1. •C≡Si_3 centre near the polar-face 4H-SiC/SiO$_{2}$ interface, 0.8 Å into the 4H-SiC from interface 2, the C face, (000-1), of 4H-SiC against SiO2, total charge 0, reaction: C-H + H′2 → C-H′ + HH′: HSE (remark: one path at one site in one model; this method missed its lab check) E$_{rel}$ of the initial state (ref. charge-neutral passivated site alone and free H$_{2}$) 0.12 eV, energy at the top of the reaction barrier, taking the isolated uncharged passivated site plus H$_{2}$ in vacuum as zero 3.74 eV, energy of the final configuration relative to an isolated uncharged passivated centre and one H$_{2}$ molecule in vacuum 0.12 eV
2. trivalent Si center back-bonded to two N atoms and one O atom near the Si(001)/Si$_{2}$N$_{2}$O interface, 3.4 Å into the amorphous Si2N2O from interface 2, total charge 0, reaction: Si-H + H′2 → Si-H′ + HH′: r2SCAN+rVV10 (remark: one path at one site in one model; not checked against measurements) E$_{rel}$ of the initial state (ref. charge-neutral passivated site alone and free H$_{2}$) 0.20 eV, energy at the top of the reaction barrier, taking the isolated uncharged passivated site plus H$_{2}$ in vacuum as zero 2.51 eV, energy of the final configuration relative to an isolated uncharged passivated centre and one H$_{2}$ molecule in vacuum 0.20 eV